| compound | space group | theory | result |
|---|---|---|---|
| 2H-niobium diselenide | #194 | optB86b-vdW | barrier height for layer gliding 3.46 meV/Å²; interlayer sliding barrier (at the harder gap if there are two) 3.46 meV/Å² |
| PtTeS | #156 | r2SCAN+D4 | barrier height for layer gliding 9.18 meV/Å² |
| PtTe | #166 | optB86b-vdW | barrier height for layer gliding 13.74 meV/Å²; interlayer sliding barrier (at the harder gap if there are two) 13.74 meV/Å² |
| Y2MgTe4 | #166 | r2SCAN+rVV10 | barrier height for layer gliding 2.36 meV/Å² |